Simulation summary

binary-encounter-Bethe (BEB) theory on G0W0 levels//ωB97X-D3(BJ) predicts that gaseous WSF4 (name: tetrafluorosulfidotungsten) (remark: not checked against measurements) has a total electron-impact ionization cross section at 100 eV of 11.9 Å², a total electron-impact ionization cross section at 200 eV of 10.4 Å², a total electron-impact ionization cross section at 500 eV of 6.64 Å² and a total electron-impact ionization cross section at 1000 eV of 4.17 Å². r²SCAN gives the 102 O atoms in amorphous mixed oxide of indium, gallium and zinc in the atomic proportions 2:3:1 (defect-free, melt-quenched sample 4) (remark: not checked against measurements; a learned potential made the glass) a mean initial-state O 1s binding-energy shift (of the 3 bonded to 2 In and 1 Zn, relative to the mean of all) of -0.23 eV, a mean initial-state O 1s binding-energy shift (of the 3 bonded to 3 In and 1 Ga, relative to the mean of all) of -0.20 eV, a mean initial-state O 1s binding-energy shift (of the 3 bonded to 3 In and 1 Zn, relative to the mean of all) of 0.18 eV, a mean initial-state O 1s binding-energy shift (of the 22 bonded to 1 In and 2 Ga, relative to the mean of all) of 0.04 eV, a mean initial-state O 1s binding-energy shift (of the 4 bonded to 1 In, 2 Ga and 1 Zn, relative to the mean of all) of 0.37 eV and a mean initial-state O 1s binding-energy shift (of the 6 bonded to 1 In, 1 Ga and 1 Zn, relative to the mean of all) of -0.25 eV. r2SCAN+rVV10 predicts that CaO:Be (rock salt, 2 Be_Ca in 16 f.u.) (space group P-1, single quasi-random configuration, relaxed stress-free cell) (remark: not checked against measurements) has an effective coordination number of Ca of 5.7, a largest displacement of Ca from its ideal site of 0.23 Å and a largest displacement of O from its ideal site of 0.46 Å. HSE predicts that a cobalt-for-boron substitution (Co_{B}) in BN in F-43m, No. 216 (charge -1, spin 3/2, about Td symmetry, nucleus: N with 4 B at 1.56 to 1.58 Å, 3.0 Å from the atom with the most spin, mean of 12 alike) has a principal ¹⁴N hyperfine value (smallest in size) of 0.09 MHz, a principal ¹⁴N hyperfine value (middle in size) of 0.17 MHz, a principal ¹⁴N hyperfine value (largest in size) of 0.73 MHz and a core-polarization part of the isotropic ¹⁴N hyperfine coupling of -0.07 MHz. r2SCAN+rVV10 predicts that Si at the coherent interface of Cu(111) with two sheets of h-BN (one solute atom per 0.66 nm², matched at 1:1 surface cells, rotated by 0°, BN strained by 0.7% and 0.7%) (remark: the same calculation in r2SCAN missed its lab check; an idealized interface, with no sites tried inside the BN) has a Rice-Wang change in the work of separation per solute atom (negative if embrittling) (solute on the Cu fracture surface) of -0.06 eV and a change in the work of separation per area (solute on the Cu fracture surface) of -0.01 J/m². r²SCAN predicts that an O atom (bonded to 4 In; 3.57 Å from the defect) at an O vacancy (charge 0; the missing O was bonded to 3 In and 1 Ga; nearest metals Ga at 1.5 Å, In at 2.2 Å, In at 2.2 Å, In at 2.8 Å and In at 3.6 Å) in amorphous mixed oxide of indium, gallium and zinc in the atomic proportions 10:1:1 (remark: not checked against measurements; a learned potential made the glass; the structure isn't a minimum in HSE06; includes a lasting rearrangement of the glass; with the core hole its sign may differ) has an initial-state O 1s binding-energy shift (relative to its element's mean in the defect-free film) of 0.06 eV and an initial-state O 1s binding-energy shift (relative to the same atom without the defect) of 0.11 eV. r2SCAN+rVV10 gives a Ge_2Si≡Ge• centre near the interface of SiO2 on relaxed Si0.25Ge0.75(001) (0.5 Å into the Si0.25Ge0.75 from interface 2, total charge 0, reaction: Ge• + HCl → Ge-Cl + H) (remark: one path at one site in one model; the released atom ends up bonded, not free; more than one step, with one saddle converged; not checked against measurements) an energy of the transition state relative to the neutral dangling bond alone and HCl in the gas of 0.45 eV. r2SCAN+rVV10 gives one H2 molecule in amorphous Y2Si2O7 network (at one cell's bottleneck, in a ring of 3 Y, 1 Si and 4 O atoms, centred 1.6 Å from the nearest atom of the undisturbed glass, closest contact H to O 1.75 Å) (remark: a learned potential made the glass; a lower path may be missing) a length of the hop over the barrier of 5.2 Å, a largest net move of an atom of the glass in the hop over the barrier of 0.4 Å, a barrier of that single hop from its shallower side (at coarser settings) of 0.75 eV and a barrier of that single hop from its deeper side (at coarser settings) of 1.22 eV.